r²SCAN+rVV10 predicts that TaRuFeIn (F-43m) has an energy of formation of -0.12 eV/atom.